AlZn₂Mg₃ in Fd3̄m / r2SCAN / plasma energy ħω_p 4.76 eV / v_F,rms 6.83 ×10⁵ m/s / ρ_0λ product 15.9 ×10⁻¹⁶ Ω m²
AlGa₄Mg₂Sr in R3̄m / r2SCAN / plasma energy ħω_p 5.71 eV / v_F,rms 8.83 ×10⁵ m/s / ρ_0λ product 14.2 ×10⁻¹⁶ Ω m² / ω_p,min 2.78 eV / maximum plasma energy ħω_p 6.71 eV / ρ_0λ along the best axis 10.6 ×10⁻¹⁶ Ω m²
CoBiS₂ in R3̄m / r2SCAN / plasma energy ħω_p 5.16 eV / v_F,rms 12.3 ×10⁵ m/s / ρ_0λ product 22.9 ×10⁻¹⁶ Ω m² / ω_p,min 1.22 eV / maximum plasma energy ħω_p 6.26 eV / ρ_0λ along the best axis 15.6 ×10⁻¹⁶ Ω m²
NiZr₆As₂ in P6̄2m / r2SCAN / plasma energy ħω_p 3.10 eV / v_F,rms 3.14 ×10⁵ m/s / ρ_0λ product 16.7 ×10⁻¹⁶ Ω m² / ω_p,min 2.07 eV / maximum plasma energy ħω_p 4.51 eV / ρ_0λ along the best axis 8.13 ×10⁻¹⁶ Ω m²
Rh₂NiW in I4/mmm / r2SCAN / plasma energy ħω_p 4.81 eV / v_F,rms 3.79 ×10⁵ m/s / ρ_0λ product 9.41 ×10⁻¹⁶ Ω m² / ω_p,min 4.59 eV / maximum plasma energy ħω_p 5.23 eV / ρ_0λ along the best axis 7.15 ×10⁻¹⁶ Ω m²
Al₅Cu₅La₂ in Pmmm / r2SCAN / plasma energy ħω_p 4.37 eV / v_F,rms 6.13 ×10⁵ m/s / ρ_0λ product 16.5 ×10⁻¹⁶ Ω m² / ω_p,min 4.07 eV / maximum plasma energy ħω_p 4.54 eV / ρ_0λ along the best axis 15.2 ×10⁻¹⁶ Ω m²
SnGa₄Rh₅ in P4/mmm / r2SCAN / plasma energy ħω_p 4.11 eV / v_F,rms 5.34 ×10⁵ m/s / ρ_0λ product 17.5 ×10⁻¹⁶ Ω m² / ω_p,min 4.06 eV / maximum plasma energy ħω_p 4.19 eV / ρ_0λ along the best axis 17.4 ×10⁻¹⁶ Ω m²
Ag₃CuCa₆ in P2₁/m / r2SCAN / plasma energy ħω_p 2.72 eV / v_F,rms 3.54 ×10⁵ m/s / ρ_0λ product 25.7 ×10⁻¹⁶ Ω m² / ω_p,min 2.54 eV / maximum plasma energy ħω_p 3.00 eV / ρ_0λ along the best axis 21.0 ×10⁻¹⁶ Ω m²
CuAu2Zn6 in C2/m / r2SCAN / plasma energy ħω_p 7.80 eV / v_F,rms 12.4 ×10⁵ m/s / ρ_0λ product 10.4 ×10⁻¹⁶ Ω m² / ω_p,min 7.13 eV / maximum plasma energy ħω_p 8.35 eV / ρ_0λ along the best axis 9.31 ×10⁻¹⁶ Ω m²
SnAuMg₄ in Pnma / r2SCAN / plasma energy ħω_p 4.65 eV / v_F,rms 7.12 ×10⁵ m/s / ρ_0λ product 17.7 ×10⁻¹⁶ Ω m² / ω_p,min 3.77 eV / maximum plasma energy ħω_p 5.90 eV / ρ_0λ along the best axis 12.6 ×10⁻¹⁶ Ω m²
Y12Ni6Pb in Im-3 / r2SCAN / plasma energy ħω_p 1.73 eV / v_F,rms 1.81 ×10⁵ m/s / ρ_0λ product 32.8 ×10⁻¹⁶ Ω m² / current spin polarization 2 %
Ga₃AuZr₄ in Pmm2 / r2SCAN / plasma energy ħω_p 3.33 eV / v_F,rms 3.25 ×10⁵ m/s / ρ_0λ product 15.4 ×10⁻¹⁶ Ω m² / ω_p,min 1.88 eV / maximum plasma energy ħω_p 4.40 eV / ρ_0λ along the best axis 9.10 ×10⁻¹⁶ Ω m²
ZnGe₁₂Si₁₆P₃ in P1 / r2SCAN / plasma energy ħω_p 1.55 eV / v_F,rms 3.56 ×10⁵ m/s / ρ_0λ product 78.8 ×10⁻¹⁶ Ω m² / ω_p,min 0.92 eV / maximum plasma energy ħω_p 2.28 eV / ρ_0λ along the best axis 40.3 ×10⁻¹⁶ Ω m²
MgGaSn in P-1 / r2SCAN / plasma energy ħω_p 5.97 eV / v_F,rms 9.98 ×10⁵ m/s / ρ_0λ product 14.8 ×10⁻¹⁶ Ω m² / ω_p,min 4.86 eV / maximum plasma energy ħω_p 7.21 eV / ρ_0λ along the best axis 11.0 ×10⁻¹⁶ Ω m²
Ba₈Ge₂P in C2/m / r2SCAN / plasma energy ħω_p 1.22 eV / v_F,rms 2.70 ×10⁵ m/s / ρ_0λ product 94.4 ×10⁻¹⁶ Ω m² / ω_p,min 0.88 eV / maximum plasma energy ħω_p 1.50 eV / ρ_0λ along the best axis 68.7 ×10⁻¹⁶ Ω m²
GdScGe in I4/mmm / r2SCAN / plasma energy ħω_p 2.22 eV / v_F,rms 3.15 ×10⁵ m/s / ρ_0λ product 34.2 ×10⁻¹⁶ Ω m² / ω_p,min 1.50 eV / maximum plasma energy ħω_p 2.50 eV / ρ_0λ along the best axis 27.1 ×10⁻¹⁶ Ω m²
Pt₄Sc₄Y₅ in I4/m / r2SCAN / plasma energy ħω_p 1.86 eV / v_F,rms 1.77 ×10⁵ m/s / ρ_0λ product 27.1 ×10⁻¹⁶ Ω m² / ω_p,min 1.63 eV / maximum plasma energy ħω_p 2.26 eV / ρ_0λ along the best axis 19.3 ×10⁻¹⁶ Ω m²
Al₅Rh₆Mg in Immm / r2SCAN / plasma energy ħω_p 4.34 eV / v_F,rms 8.52 ×10⁵ m/s / ρ_0λ product 24.7 ×10⁻¹⁶ Ω m² / ω_p,min 4.11 eV / maximum plasma energy ħω_p 4.64 eV / ρ_0λ along the best axis 22.5 ×10⁻¹⁶ Ω m²
SnInIrCa in C2/m / r2SCAN / plasma energy ħω_p 4.41 eV / v_F,rms 6.39 ×10⁵ m/s / ρ_0λ product 16.8 ×10⁻¹⁶ Ω m² / ω_p,min 3.31 eV / maximum plasma energy ħω_p 5.17 eV / ρ_0λ along the best axis 12.4 ×10⁻¹⁶ Ω m²
Tc₅Si₃ in I4/mcm / r2SCAN / plasma energy ħω_p 2.92 eV / v_F,rms 2.32 ×10⁵ m/s / ρ_0λ product 14.5 ×10⁻¹⁶ Ω m² / ω_p,min 2.47 eV / maximum plasma energy ħω_p 3.67 eV / ρ_0λ along the best axis 10.3 ×10⁻¹⁶ Ω m²
Bi₂SnTi₆ in P6̄2m / r2SCAN / plasma energy ħω_p 1.35 eV / v_F,rms 2.03 ×10⁵ m/s / ρ_0λ product 56.1 ×10⁻¹⁶ Ω m² / ω_p,min 1.28 eV / maximum plasma energy ħω_p 1.49 eV / ρ_0λ along the best axis 44.1 ×10⁻¹⁶ Ω m²
ScY₃As₄ in Cmmm / r2SCAN / plasma energy ħω_p 1.79 eV / v_F,rms 5.86 ×10⁵ m/s / ρ_0λ product 93.8 ×10⁻¹⁶ Ω m² / ω_p,min 1.71 eV / maximum plasma energy ħω_p 1.94 eV / ρ_0λ along the best axis 81.6 ×10⁻¹⁶ Ω m²
Al₈LaBa₃ in R3m / r2SCAN / plasma energy ħω_p 4.05 eV / v_F,rms 6.34 ×10⁵ m/s / ρ_0λ product 19.9 ×10⁻¹⁶ Ω m² / ω_p,min 3.69 eV / maximum plasma energy ħω_p 4.22 eV / ρ_0λ along the best axis 18.4 ×10⁻¹⁶ Ω m²
AlNi₁₅Si₄ in P4/mmm / r2SCAN / plasma energy ħω_p 1.90 eV / v_F,rms 1.65 ×10⁵ m/s / ρ_0λ product 27.0 ×10⁻¹⁶ Ω m² / ω_p,min 1.70 eV / maximum plasma energy ħω_p 2.00 eV / ρ_0λ along the best axis 23.4 ×10⁻¹⁶ Ω m²
YScZnAl in F-43m / r2SCAN / plasma energy ħω_p 3.42 eV / v_F,rms 4.01 ×10⁵ m/s / ρ_0λ product 17.9 ×10⁻¹⁶ Ω m²
CaY2Sc in P4/mmm / r2SCAN / plasma energy ħω_p 1.97 eV / v_F,rms 3.35 ×10⁵ m/s / ρ_0λ product 43.8 ×10⁻¹⁶ Ω m² / ω_p,min 1.50 eV / maximum plasma energy ħω_p 2.17 eV / ρ_0λ along the best axis 37.2 ×10⁻¹⁶ Ω m²
ReThI in R3̄m / r2SCAN+rVV10 / plasma energy ħω_p 2.21 eV / v_F,rms 3.34 ×10⁵ m/s / ρ_0λ product 37.7 ×10⁻¹⁶ Ω m² / ω_p,min 0.18 eV / maximum plasma energy ħω_p 2.71 eV / ρ_0λ along the best axis 25.2 ×10⁻¹⁶ Ω m²
InPtY₄ in F4̄3m / r2SCAN / plasma energy ħω_p 1.46 eV / v_F,rms 1.57 ×10⁵ m/s / ρ_0λ product 39.6 ×10⁻¹⁶ Ω m²
AgPd₄Mg in Cmmm / r2SCAN / plasma energy ħω_p 5.48 eV / v_F,rms 6.34 ×10⁵ m/s / ρ_0λ product 11.4 ×10⁻¹⁶ Ω m² / ω_p,min 5.17 eV / maximum plasma energy ħω_p 5.85 eV / ρ_0λ along the best axis 9.68 ×10⁻¹⁶ Ω m²
BiRh₂La in Pnma / r2SCAN / plasma energy ħω_p 2.91 eV / v_F,rms 2.96 ×10⁵ m/s / ρ_0λ product 18.4 ×10⁻¹⁶ Ω m² / ω_p,min 2.47 eV / maximum plasma energy ħω_p 3.47 eV / ρ_0λ along the best axis 12.7 ×10⁻¹⁶ Ω m²
VCr3Al2C2 in P3m1 / r2SCAN / plasma energy ħω_p 2.10 eV / v_F,rms 1.91 ×10⁵ m/s / ρ_0λ product 24.8 ×10⁻¹⁶ Ω m² / ω_p,min 0.64 eV / maximum plasma energy ħω_p 2.53 eV / ρ_0λ along the best axis 17.4 ×10⁻¹⁶ Ω m²
shandite Tl₂Rh₃S₂ / r2SCAN / plasma energy ħω_p 2.96 eV / v_F,rms 3.25 ×10⁵ m/s / ρ_0λ product 19.3 ×10⁻¹⁶ Ω m² / ω_p,min 2.88 eV / maximum plasma energy ħω_p 3.13 eV / ρ_0λ along the best axis 17.4 ×10⁻¹⁶ Ω m²